Simulation summary

HSE06 hybrid DFT predicts that interstitial tungsten (W_i) in ordered In0.25Al0.75P in #215 (an ordered alloy) (remark: a lower state may be missing; this method missed its lab check) has a lowest stable charge of 0.00 e. HSE06 hybrid DFT predicts that substitutional zinc on the carbon site (Zn_C) in Si2CN4 in #41 has a lowest stable charge of -2 e. r2SCAN+rVV10 with HSE06 band edges predicts that substitutional gold on the aluminum site (Au_Al) in ordered In0.75Al0.25As in #215 (an ordered alloy) (remark: a charge may not be stable; a further charge may be stable) has a lowest stable charge of -2 e. HSE06 hybrid DFT predicts that substitutional antimony on the selenium site (Sb_Se) in ordered Mg0.25Zn0.75Se in #215 (an ordered alloy) (remark: a further charge may be stable; not checked against measurements) has a lowest stable charge of -1 e. DD-RSH-CAM gives N on O's site in ZrSiO4 in I41/amd (remark: a further charge may be stable; this method missed its lab check) a lowest stable charge of -1 e. DD-RSH-CAM gives Gd on Al's site in MgAl2O4 spinel in Fd-3m (remark: a charge may not be stable; a further charge may be stable) a lowest stable charge of -2 e. DD-RSH-CAM predicts that interstitial As in orthorhombic Sb2Se3 in Pnma (remark: a lower state may be missing; a charge may not be stable; a further charge may be stable; this method missed its lab check) has a lowest stable charge of -3 e. HSE06 hybrid DFT predicts that substitutional rhodium on the hafnium site (Rh_Hf) in ordered Hf0.5Zr0.5O2 in #65 (remark: a further charge may be stable) has a lowest stable charge of -5 e. DD-RSH-CAM gives interstitial gold (Au_i) in GeAsSe in #52 (remark: a lower state may be missing; a charge may not be stable; a further charge may be stable; this method missed its lab check) a lowest stable charge of -1 e. r2SCAN with HSE06 band edges gives interstitial C in HfO2 in P42/nmc (remark: a lower state may be missing) a lowest stable charge of -2 e. DD-RSH-CAM gives Re on Al's site in Ga7AlAs8 in F-43m (an ordered alloy) (remark: a charge may not be stable) a lowest stable charge of -1 e. DD-RSH-CAM predicts that interstitial Cr in alpha-GeSe in Pnma (remark: a lower state may be missing; a further charge may be stable; this method missed its lab check) has a lowest stable charge of -1 e. HSE06 hybrid DFT gives interstitial palladium (Pd_i) in alpha-As2Te3 in #12 (remark: a lower state may be missing; a further charge may be stable; this method missed its lab check) a lowest stable charge of 0.00 e. DD-RSH-CAM predicts that substitutional iodine on the antimony site (I_Sb) in AlSb (remark: a charge may not be stable; a further charge may be stable) has a lowest stable charge of -2 e. HSE06 hybrid DFT gives substitutional tin on the antimony site (Sn_Sb) in ordered AlSb0.125As0.875 in #216 (an ordered alloy) (remark: a lower state may be missing; a further charge may be stable; not checked against measurements) a lowest stable charge of -1 e. DD-RSH-CAM gives substitutional gold on the molybdenum site (Au_Mo) in 3R-MoS2 in #160 (remark: a charge may not be stable) a lowest stable charge of -2 e. r2SCAN+rVV10 with HSE06 band edges gives Mo on Bi's site in rhombohedral Bi2Se3 in R-3m (remark: this method missed its lab check) a lowest stable charge of 0.00 e. DD-RSH-CAM gives substitutional chromium on the silicon site (Cr_Si) in α-quartz SiO2 (remark: a charge may not be stable; this method missed its lab check) a lowest stable charge of -4 e. r2SCAN with HSE06 band edges gives substitutional tungsten on the aluminum site (W_Al) in rhombohedral perovskite AlLaO3 (remark: a charge may not be stable) a lowest stable charge of -1 e. r2SCAN with HSE06 band edges predicts that interstitial Ru in GaAl3P4 in P-43m (an ordered alloy) (remark: a lower state may be missing; a charge may not be stable; a further charge may be stable) has a lowest stable charge of -2 e. r2SCAN with HSE06 band edges gives substitutional carbon on the zinc site (C_Zn) in ZnSe (remark: a charge may not be stable) a lowest stable charge of -2 e. DD-RSH-CAM gives substitutional gold on the arsenic site (Au_As) in As2Se3 in #12 (on the 4i site with 3 Se neighbours at a mean 2.47 Å) (remark: a lower state may be missing; a further charge may be stable; this method missed its lab check) a lowest stable charge of -2 e. HSE06 hybrid DFT gives interstitial palladium (Pd_i) in rhombohedral TiBaO3 (remark: a lower state may be missing; a further charge may be stable; this method missed its lab check) a lowest stable charge of 0.00 e. r2SCAN with HSE06 band edges gives interstitial magnesium (Mg_i) in ordered ZnSe0.25S0.75 in #215 (an ordered alloy) (remark: a lower state may be missing; the guest may have taken a host atom's site; a further charge may be stable) a lowest stable charge of 0.00 e.